{"formula": "Sn4SbTe7", "sg": "P-3m1, no. 164", "xc": "r2SCAN+rVV10", "states at the Fermi level [per eV per atom]": 0.45}